ClO3SmTi (C2/m, no. 12), valence-band holes by r2SCAN + spin-orbit coupling -> highest power factor normalised by the relaxation time at room temperature 25 ×10¹⁰ W/(m K² s), highest power factor normalised by the relaxation time at 600 K 28 ×10¹⁰ W/(m K² s), highest power factor normalised by the relaxation time at 900 K 28 ×10¹⁰ W/(m K² s)
BaAu2GeSe3S (P1), at 300 K by r2SCAN+rVV10 -> heat-carrier mean free path (median) 10 nm, median heat-carrier speed 1.2 km s⁻¹, median phonon lifetime (heat-carrying modes) 8.7 ps
SrNiCoF6 (P-31c) by r2SCAN+U -> F_vib(50 K) 47 meV/atom, F_vib(100 K) 44 meV/atom, F_vib(200 K) 31 meV/atom, F_vib(298 K) 9 meV/atom, F_vib(600 K) -100 meV/atom, F_vib(1000 K) -302 meV/atom
NiPd3S4 (P42/m) by DFT-r2SCAN -> maximum polar-mode LO frequency ω_LO 390 1/cm
MgSb2Se4 (C2/m) by HSE06 + spin-orbit coupling -> thermoelectric power of the undoped crystal at 600 K -426 uV/K, thermoelectric power of the undoped crystal at 900 K -300 uV/K
Ca2Sb (I4/mmm, no. 139) by r2SCAN + spin-orbit coupling (remark: The undoped crystal's own electrons and holes change the coefficient by 10 μV/K or more up to 10²⁰ per cm³ at 300 K, up to 10²¹ at 600 K and up to 10²¹ at 900 K, and the second set's often at heavier doping and lower temperature too. Those values, of which some even have their sign reversed, hang on the gap, and on giving electrons and holes the same relaxation time. r2SCAN usually makes a gap too narrow. HSE06 gives these bands a gap of 0.43 eV) -> relaxation-time-normalized electrical conductivity of the undoped crystal at room temperature 0.81 ×10¹⁸ per Ω m s, relaxation-time-normalized electrical conductivity of the undoped crystal at 600 K 4.1 ×10¹⁸ per Ω m s, relaxation-time-normalized electrical conductivity of the undoped crystal at 900 K 7.9 ×10¹⁸ per Ω m s
MnGaTeO6 (C2/c), at 300 K by r2SCAN+U -> phonon thermal conductivity along the a axis 10 W/(m K), phonon thermal conductivity along b 7.9 W/(m K), κ_lat (c axis) 6.3 W/(m K)
cubic perovskite CsCaBr3 (Pm-3m) by r2SCAN+rVV10 (remark: has imaginary modes) -> minimum phonon frequency (negative if imaginary) -21 1/cm, highest phonon frequency ω_max 258 1/cm, highest Γ-point LO phonon wavenumber 258 1/cm